DFT results

With r2SCAN, we obtain for BCT-ZnO (+2% biaxial strain parallel to (001)) a hole mass (harmonic mean over directions) of 0.529 m_e, an energy relative to the unstrained cell of 4.314 meV/atom and a mean in-plane stress, positive in tension of 2.876 GPa. Measurements on unstrained ZnO (P63mc) find a hole mass of 0.59 m_e (overall value).
Calculations on Ag₅Ti₂F₁₃ [C2/m] (+1.5% biaxial strain parallel to (001)) with RPBE (remark: doubtful) yield a hole mass (harmonic mean over directions) of 4.956 m_e.
Calculations on NaLiS₂ [P6₃/mmc] (-1.5% biaxial strain parallel to (0001)) with PBEsol yield a hole mass (harmonic mean over directions) of 0.680 m_e, an energy relative to the unstrained cell of 2.276 meV/atom and a mean in-plane stress, positive in tension of -1.208 GPa.
With PBEsol, we obtain for TiSiC₂ [R3m] a hole mass (harmonic mean over directions) of 1.395 m_e, a shear modulus (Hill average) of 64.39 GPa, a Young's modulus (Hill average) of 173.5 GPa, an elastic constant C11 of 348.7 GPa and an elastic constant C12 of 112.9 GPa.